First-principles data

Task: estimate the PBEsol on HSE06 geometries result for an O atom occupying a N lattice site in β-Si₃N₄ [#176] (charge -2, spin 1/2, on the N site with 3 Si at a mean 1.74 Å, about C1 symmetry) (remark: this charge is never the stable one).
Answer: spin population summed over all N atoms 0.28 electrons, spin population summed over all O atoms 0.05 electrons and spin population summed over all Si atoms 0.67 electrons